Simulation summary

interstitial Co in a-SiCN:H with 21 at.% H, charge state -1, averaged over the lowest-energy site in each cell by r2SCAN meta-GGA (remark: this method missed its lab check; the glass is a bond-switching model; the guest binds to a flaw of the glass in some cells) => distance from Co to its nearest atom 1.69 Å